Simulation summary

According to r2SCAN+rVV10, Sn3N4 (I-43d) has a calculated minimum direct energy gap of 0.612 eV. In the lab, Sn3N4 (γ, spinel, Fd-3m) shows a band gap of 1.55 eV.

According to MACE-MPA-0 (machine-learned potential), KAlRu2O6 (Imm2) (+1% biaxial strain parallel to (001)) has a ΔE vs. the undeformed cell of 1.706 meV atom⁻¹ and a mean in-plane stress σ∥ (positive = tensile) of 2.451 GPa.